Calculated properties

rev-vdW-DF2 gives NO adsorbed on Ru(0001) precovered with 1.9 chd per nm² (1.59 nm² cell, chd: 1,3-cyclohexadiene) a shortest N-Ru distance (adsorbate N, surface Ru) of 2.02 Å and a N–O bond distance in the adsorbate of 1.25 Å.